Calculated properties

| formula | space group | system | functional | remark | result |
|---|---|---|---|---|---|
| trigonal LiIrS2 | P-3m1 | - | rev-vdW-DF2 | without LO-TO splitting | highest Γ-point phonon frequency 356 cm-1 |
| cuprite (dicopper oxide) | - | (111) biaxial strain, ε = -1.5% | DFT (PBEsol) | - | E_strain 0.435 meV/atom; mean biaxial stress (tension positive) -0.264 GPa |